First-principles data

When an ordered monolayer of the thiol C11H24OS (R-SH → RS* + ½ H2, R = 11-hydroxyundecyl) on adsorbate-free Ir(111) surface (5.24 molecules per nm², 1 per cell) is calculated with rev-vdW-DF2 (remark: not checked against measurements), the work function of the uncoated surface is 5.79 eV. We ran BEEF-vdW on rev-vdW-DF2 geometries on an ordered monolayer of the phosphonic acid C10H6F17O3P (R-PO(OH)2 → RPO3H* + ½ H2, R = 1H,1H,2H,2H-perfluorodecyl) on adsorbate-free Al(111) surface (2.42 molecules per nm², 1 per cell) (remark: not checked against measurements) and found that its work function of the uncoated surface is 4.29 eV.